First-principles data

As2Ca9Se6 (Cmcm, No. 63), (0 0 1) face
functional: r2SCAN
surface energy σ: 0.58 J m⁻²

Al2B2Si (P63cm, No. 185)
functional: r2SCAN
modulus of rigidity (G): 127 GPa
Young's modulus: 291 GPa

Ba2O13Sr3V3 (P-3, No. 147)
functional: r²SCAN+U
density ρ: 4.40 g/cc
E_hull (compound itself excluded from the hull): 19 meV atom⁻¹

BIn2Pd6 (Fm-3m, No. 225), (3 3 1) face
functional: r2SCAN
surface energy σ: 1.47 J m⁻²

Ag4In2Mg13PbTe20 (I-4, No. 82), (3 1 0) face
functional: r²SCAN+rVV10
remark: may be polar
surface energy σ: 0.45 J m⁻²

CuGeLi2S4 (I-42m, No. 121)
functional: r2SCAN
atomic volume: 19.4 Å^3/atom

K14Ni8Sn9O32 (P1)
functional: r²SCAN+U
incompressibility: 96 GPa

CrN18O6Zr15 (R3, No. 146), (0001) face, spin-unpolarized
functional: r2SCAN
remark: may be polar
surface energy σ: 1.20 J m⁻²

Be2N2Zn (P-3m1, No. 164)
functional: G0W0 from r²SCAN (with r²SCAN's spin-orbit coupling added)
smallest direct bandgap in single-shot GW (G₀W₀) with spin–orbit effects: 5.39 eV
calculated energy difference between the lowest direct and fundamental quasiparticle gaps (G₀W₀ including spin–orbit coupling): 0.33 eV

BaP2Zr (R-3m, No. 166)
functional: r2SCAN
incompressibility: 75 GPa

Bi11Cu12GdS36Sr12 (Pm, No. 6)
functional: r2SCAN
calculated VBM–CBM gap: 1.64 eV

Al3Cu3Hg2Te8 (P-4, No. 81)
functional: HSE06
calculated direct gap Eg^dir: 1.40 eV
calculated Eg (with SOC): 1.16 eV

BrClGeS (Pna21, No. 33), Ge-site Ga (Ga_Ge)
functional: the study of a defect (r²SCAN+rVV10, against HSE06's band edges)
defect formation energy at mid-gap under the most favorable growth conditions: 0.71 eV

ordered K0.5Na0.5ThMg2P2N (P4mm, No. 99)
functional: r²SCAN+rVV10
atomic volume: 20.5 Å^3/atom

ordered BiHf15.5Ti5.5O44 (P1, No. 1)
functional: r2SCAN
magnetic moment: 0.00 Bohr magnetons per atom

I4Nb2Se3Te (P-1, No. 2)
functional: r²SCAN+rVV10
E_f: -0.62 eV/atom

BMgO3Rb (P213, No. 198)
functional: r2SCAN
E_f: -2.62 eV/atom

BrI4KSn2 (I4/mcm, No. 140), (1 0 3) face
functional: r2SCAN
surface energy σ: 0.09 J m⁻²

HfNa8O18Si6 (R-3m, No. 166)
functional: r2SCAN
calculated VBM–CBM gap: 5.26 eV

Co3MnNbTe4 (Cm)
functional: r2SCAN
largest site-resolved magnetic moment: 4.12 μ_B
saturation magnetization: 0.00 T
ferromagnetic stabilization energy relative to the lowest competing magnetic order: -36.6 meV per magnetic atom

CuPt5 (I4/mmm, No. 139)
functional: PBEsol
density ρ: 19.88 g/cc
DOS at EF: 1.12 per eV per atom

C2Hf3N (P-3m1, No. 164)
functional: r2SCAN
E_f: -1.44 eV/atom

Ca2Mg2ThGe3O12 (I41/acd)
functional: r2SCAN
modulus of rigidity (G): 74 GPa
Young's modulus: 188 GPa

Al10Ca2Ga4O32Sr10Te (I-4, No. 82), (1 3 0) face
functional: r2SCAN
surface energy σ: 1.06 J m⁻²